| compound | space group | theory | calculated electronic band gap [eV] |
|---|---|---|---|
| MgZn₃Se₂TeS | Cm, no. 8 | DFT-PBEsol | 1.15 |